Computed values

crystal; symmetry; case; theory; result
Ni2Pt5Co2Mn; P2/m, monoclinic; -; optB86b-vdW; net magnetic moment μ 1.03 Bohr magnetons per atom
Zn2Pb3Te5; R-3m, rhombohedral; -; r2SCAN; V/N 30.0 Å^3/atom
Cs2SnH5F; I4mm; on the lattice of Rb2SnH5F; r2SCAN; median energy of optical transitions 8.638 eV
Ti4Al2CN; P-31m; at 20 GPa; r2SCAN; near-Fermi-level density of states (DOS, window half-width ≈ 0.4 eV) 0.384 states/eV per atom